According to DFT (PBE), the (110) facet of N2 O1 Ti2 [No. 36] (10.4 Å thick layer) (remark: doubtful: the cells may differ in a second way, such as a distortion that only some of them made, so their differences needn't come from the stated change) has a mean nearest-neighbour (NN) spacing of 1.854 angstrom, a film thickness measured between the outermost atomic centers of 7.794 angstrom and a shortest nearest-neighbor distance of 1.796 angstrom.
According to DFT (PBEsol), the (110) surface of HfW [Pm-3m] (9.3 Å film) has a density of states within about 0.2 eV of the Fermi energy of 1.387 states/eV per atom.
At the DFT (PBE) level, Ge1 Hf1 Si3 Ti1 [No. 5] shows an a of 4.989 angstrom, a b-axis lattice constant of 8.555 angstrom, a c-axis length of 5.071 angstrom, a ρ_calc of 6.751 g/cm^3, a mean nearest-neighbour (NN) spacing of 2.620 angstrom and a lattice angle β of the conventional cell of 119.4 °.
At the MACE-MPA-0 (machine-learned potential) level, a neutral vacancy on the bismuth sublattice in Bi1 Na1 S1 Se1 [No. 160] (28-atom cell, μ_i = μ_i(pure element)) shows a defect formation energy of 3.0 eV.
At the SevenNet-0 (machine-learned potential) level, Au1 Cu1 Sn2 [No. 164] shows a shear modulus (VRH average) of 14.56 GPa, a Hill Young's modulus E_H of 41.05 GPa, an elastic modulus C11 of 93.54 GPa, an elastic modulus C12 of 73.80 GPa, an elastic modulus C13 of 60.29 GPa and an elastic modulus C33 of 102.6 GPa.
At the PET-OMat-S (machine-learned potential) level, the (110) facet of Al4 Co1 Rh2 Ru1 [No. 99] (10.4 Å thick layer) shows a surface energy per unit area of 2.0 J/m^2.
According to PBE+D3(BJ), neutral antisite selenium on the sulfur sublattice (site 3 of 3) in Hf1 S3 Se1 Zr1 [No. 6] (calculated in a cell of 24 atoms) has a mean outward relaxation of the nearest neighbours around the defect of 0.028 angstrom and a maximum atomic displacement in the host lattice of 0.033 angstrom.
At the DFT (PBEsol) level, Ba3 O16 P4 Sr3 [No. 12] shows a formation enthalpy of -3.0 eV per atom.
At the SevenNet-0 (machine-learned potential) level, Ca3 Mg1 Se4 [No. 221] shows a bulk modulus K of 50 GPa.
At the r2SCAN meta-GGA level, the (001) facet of Ca1 Mg1 O4 [No. 14] (10.3 Å thick layer) shows a CBM depth below vacuum of 1.1 eV.
According to DFT (PBE), a neutral vacancy on the tellurium sublattice (next to 3 Al) in a sheet of Al3 Ga2 In1 Te6 (calculated in a cell of 36 atoms) (remark: doubtful) has a CBM depth below vacuum of 4.4 eV.
At the PBE+D3(BJ) level, a sheet of Bi1 C2 Nb1 [No. 160] (N = 2 layers) shows a cleavage energy E_cl of 0.6 J/m^2.